According to ωB97M-V//ωB97X-D3(BJ), the gas-phase dissociation Si(OH)2(OEt)⁺ → Si(OH)2⁺ + OEt (remark: not checked against measurements; a structure keeps a stray imaginary mode) has an E_diss at 0 K of 5.48 eV.

According to ωB97M-V//ωB97X-D3(BJ), the gas-phase dissociation P(SH)3⁻ (in loosely held pieces) → P(SH)2⁻ + SH (remark: not checked against measurements) has an E_diss at 0 K of 2.07 eV.

According to ωB97M-V//ωB97X-D3(BJ), the reaction CH2I⁺(g) → CHI⁺(g) + H(g) (remark: not checked against measurements) has an E_diss at 0 K of 4.70 eV.

According to ωB97M-V//ωB97X-D3(BJ), gas-phase SiH3 elimination from Bi(SiH3)3⁻ yielding Bi(SiH3)2⁻ (remark: not checked against measurements) has an E_diss at 0 K of 0.78 eV.